OH-terminated amorphous Al2O3 (7.2 OH nm⁻²), reaction [C6H6N]* + Mo(C6H6)2 → [C6H6N]Mo(C6H6)* + C6H6 at a full inhibitor layer of aniline (bound by aniline + OH* → C6H6N* + H2O; 4.5 per nm²), 1.11 nm² slab cell, gas phase at 10 Pa; transition-state theory on optB88-vdW//r²SCAN+rVV10 (remark: not checked against measurements; a higher saddle may lie on the way; from a constrained structure, not a true saddle; one patch of a glass that a learned potential made; the slab has a lower form; with estimated vibrations); activation energy for reaction out of the adsorbed state from the Arrhenius equation at 250 °C: 5.38 eV; decadic logarithm of the rate coefficient in s⁻¹ for reaction out of the adsorbed state at 250 °C: -38.4; common logarithm of the rate coefficient for the reverse process (per second) at 250 °C: -15.7
OH-terminated amorphous HfO2 (6.7 OH nm⁻²), reaction [C2H3O2]* + Hf(OtBu)4 → OtBu* + [C2H3O2]Hf(OtBu)3* (Hf(OtBu)4 = tetrakis(tert-butoxo)hafnium) at a full inhibitor layer of acetic acid (bound by AcOH + OH* → C2H3O2* + H2O; 6.7 per nm²), 1.19 nm² slab cell, gas phase at 10 Pa; transition-state theory on r²SCAN+rVV10 (remark: not checked against measurements; crowded by its periodic images; from a constrained structure, not a true saddle; one patch of a glass that a learned potential made; other bonds change too; with estimated vibrations); activation energy for reaction out of the adsorbed state from the Arrhenius equation at 250 °C: 2.16 eV; log10(A / s⁻¹) for the reaction from the adsorbed state at 250 °C: 13.1; decadic logarithm of the rate coefficient in s⁻¹ for reaction out of the adsorbed state at 250 °C: -7.7; log10 of the forward rate per site in s⁻¹ at 250 °C, ignoring the reverse reaction: -16.5